Simulation summary

formula	symmetry	case	method	remark	result
Ba2TaAs3	-	(100) film, about 13 Å thick (on the ordered crystal's own axes)	PBEsol	doubtful	average DOS within approximately ±0.2 eV of the Fermi level 0.307 states/eV per atom
SnIn4Te5	I4/mmm, no. 139	(100) face, 6.6 Å film	PBEsol	-	theoretical energy band gap 0.0 eV
InSnRbCl6	P312, no. 149	(11-20) face, 7.0 Å film	PBEsol	-	theoretical E_g^dir 3.371 eV
GaAcF6	R-3m, no. 166	neutral O_{i} center, 24-atom cell	LDA	-	cell spin magnetic moment 2 Bohr magnetons; maximum atom-resolved spin moment 1.294 Bohr magnetons